DFT results

| formula | system | theory | remark | BE(Si 2p3/2) relative to E_vac of the surface prior to adsorption (single-line experimental calibration) [eV] | Si 2p3/2 relative binding energy (substrate line set to zero) [eV] |
|---|---|---|---|---|---|
| bare Si(100) p(2×2) surface with tilted dimers | surface Si atom (bonded to 3 Si, and to C of the adsorbate; 0.2 Å below the adsorbate-free surface's top heavy atom) beside reacted GaMe3 (split into C2H6Ga (on Si) and CH3 (on Si)), at a coverage of 0.85/nm² | HSE06 ΔSCF on r2SCAN+rVV10 geometries | its lab check passed, but had no case like this; other products may be lower | 104.40 | 0.11 |